Q: What does DFT-PBEsol give for Tm$_2$O$_2$Se in P-3m1, No. 164?
A: The density of states within about 0.2 eV of the Fermi level is 3.023 states/eV per atom, the spin polarisation near the Fermi level is -94.71 % and the largest spin moment on one atom is 1.723 μB.

Q: What does MACE-MPA-0 (machine-learned potential) give for La$_4$PdAuSn$_8$ in Cm, No. 8?
A: The energy of formation is -0.7 eV/atom.

Q: What does sX-LDA give for Sr$_2$CuO$_2$I in R-3m, No. 166 (biaxial ε$_∥$ = -2.4%, (0001) plane)?
A: The theoretical smallest direct gap is 3.513 eV.

Q: What does DFT-r2SCAN give for AgCO$_3$ in R-3c, No. 167 (+3% (0001) biaxial strain, out-of-plane dimension fixed)?
A: The density of states within about 0.2 eV of the Fermi level is 0.496 states/eV per atom, the energy relative to the unstrained cell is 11.98 meV/atom and the mean in-plane stress, positive in tension is 5.669 GPa.